DFT results

According to ωB97X-D3(BJ), the gas-phase oxidative addition CoCp(CO) + GeH4 → CoH(GeH3)Cp(CO) has a Hirshfeld charge of the cobalt atom in the product of -0.03 e.